{"formula": "Hg1 Pt1 S2", "sg": "P2₁/c", "xc": "r2SCAN", "bulk elastic modulus [GPa]": 56}
{"formula": "Ag3 Hg1 Pd4", "sg": "R3̄m", "xc": "r2SCAN", "bulk elastic modulus [GPa]": 139}
{"formula": "O3 Ti2", "sg": "Cc", "xc": "r2SCAN+U", "bulk elastic modulus [GPa]": 127, "measured": "O3 Ti2 (R-3c): bulk modulus 208 GPa"}
{"formula": "Ge3 Nb3 O14", "sg": "P1̄", "xc": "r2SCAN", "bulk elastic modulus [GPa]": 154}
{"formula": "N12 Sc11 Th1", "sg": "P4/mmm", "xc": "r2SCAN", "bulk elastic modulus [GPa]": 201}
{"formula": "Ir1 O4 V1", "sg": "Cmmm", "xc": "r2SCAN", "bulk elastic modulus [GPa]": 271}
{"formula": "Ba2 Pa1 Sb3", "sg": "C2/m", "xc": "r2SCAN+rVV10", "bulk elastic modulus [GPa]": 44}
{"formula": "Cr1 N18 O6 Zr15", "sg": "R3", "xc": "r2SCAN", "bulk elastic modulus [GPa]": 194}
{"formula": "Mo1 O3", "sg": "P2₁2₁2₁", "xc": "r2SCAN+U", "bulk elastic modulus [GPa]": 39}
{"formula": "post-perovskite CaPtO₃", "xc": "r2SCAN", "bulk elastic modulus [GPa]": 170}
{"formula": "Sc₄C₂SbHF", "sg": "P6₃mc", "xc": "r2SCAN", "bulk elastic modulus [GPa]": 115}
{"formula": "Ag1 F2 P1 S1", "sg": "P2₁/c", "xc": "r2SCAN", "bulk elastic modulus [GPa]": 25}
{"formula": "Mn11 Na4 O24", "sg": "C2/m", "xc": "r2SCAN+U", "bulk elastic modulus [GPa]": 68}
{"formula": "B2 Ga1 O6 Sc1", "sg": "R3̄", "xc": "r2SCAN", "bulk elastic modulus [GPa]": 194}
{"formula": "Sn3O4F4", "sg": "P2/c", "xc": "r2SCAN+rVV10", "bulk elastic modulus [GPa]": 41}
{"formula": "InGa3As4", "sg": "I-42m", "xc": "r2SCAN+rVV10", "bulk elastic modulus [GPa]": 71}
{"formula": "N5 Y6", "sg": "C2/m", "xc": "r2SCAN+rVV10", "bulk elastic modulus [GPa]": 141}
{"formula": "NiGa2O4", "sg": "P21/m", "xc": "r2SCAN+U", "bulk elastic modulus [GPa]": 190}
{"formula": "B7 N5", "sg": "C2/m", "xc": "r2SCAN", "bulk elastic modulus [GPa]": 98}
{"formula": "As1 Ge1", "sg": "P6₃/mmc", "xc": "r2SCAN", "bulk elastic modulus [GPa]": 27}
{"formula": "Ir1 Mo1 Pt2", "sg": "C2/m", "xc": "r2SCAN", "bulk elastic modulus [GPa]": 300}
{"formula": "In3 O16 V4 Zn1", "sg": "P2/m", "xc": "r2SCAN+U", "bulk elastic modulus [GPa]": 79}
{"formula": "Mo1 Ru7", "sg": "P6̄m2", "xc": "r2SCAN", "bulk elastic modulus [GPa]": 329}
{"formula": "Ga2 Ni9 Zn1", "sg": "P4/mmm", "xc": "r2SCAN", "bulk elastic modulus [GPa]": 200}